Formula & Symmetry & Case & Theory & Work function Φ [eV] \\
\hline
AgCu2SbS4 & I-42m & (102) surface & DFT-r2SCAN & 5.58 \\
orthorhombic LiDy$_{2}$Ir$_{2}$ (001) & Immm & - & DFT-r2SCAN & 2.57 \\
TiP-type HfP (10$\bar{1}$0) & - & - & DFT-r2SCAN & 4.06 \\
ZrTi2Ge & P42/n & (120) surface & DFT-r2SCAN & 3.48 \\